Crystal	System	Functional	Remark	Result
thermal ALD of ZrSi2 on Si-terminated ZrSi2(021) (axes c < a < b) from Zr(N(CH3)2)4, then SiH4, then H2	doses: 10 Pa for 2 s then 100 Pa for 10 s then 100 Pa for 10 s, with 5 s purges	a mean-field microkinetic model on optB88-vdW//rev-vdW-DF2 (worse than guessing on published processes)	this model missed its lab check; growth from the precursor alone may be false; the model has no sink for the precursor's carbon, so any that stays limits growth; self-limited growth, with solid C favoured	net Si growth per cycle (200 °C) 1.1 atoms/nm²; net Zr growth per cycle (200 °C) 0.59 atoms/nm²
thermal ALD of Ti5Si3 on Si/Ti-terminated Ti5Si3(0001) using TiCl4 and then SiH3CH3	doses: 10 Pa for 2 s then 100 Pa for 10 s, with 5 s purges	a mean-field microkinetic model on rev-vdW-DF2 (worse than guessing on published processes)	this model missed its lab check; saturation is unsure, as dense layers rebuild the surface; no growth of Ti5Si3; that may be false, as this functional puts deposition too far uphill; not yet steady	net Si growth per cycle (200 °C) 0.012 atoms/nm²; net Ti growth per cycle (200 °C) 0.00 atoms/nm²
thermal ALD process for TiSi2 with a TiBr4 dose, then a SiH4 dose, on Si/Ti-terminated C54-TiSi2(131) (cell axes a < b < c)	doses: 10 Pa for 2 s then 100 Pa for 10 s, with 5 s purges	a mean-field microkinetic model on RPBE//rev-vdW-DF2 (worse than guessing on published processes)	this model missed its lab check; some by-products' volatility is assumed; saturation is unsure, as dense layers rebuild the surface; no growth of TiSi2; that may be false, as this functional puts deposition too far uphill	net Si growth per cycle (100 °C) 0.00 atoms/nm²; net Ti growth per cycle (100 °C) 0.00 atoms/nm²; net Si growth per cycle (200 °C) 0.00 atoms/nm²; net Ti growth per cycle (200 °C) 0.00 atoms/nm²